Calculated properties

1. Sr$_3$HgSnS$_4$F$_4$(100) surface [C222$_1$]: DFT (r2SCAN) surface energy per unit area 0.21 J/m2